Crystal	Space group	Case	Functional	N(E) within ~0.2 eV of E_F [states/eV per atom]
AuCuSnBi	P3m1	(11-20) surface, 8.7 Å film	DFT-LDA	0.420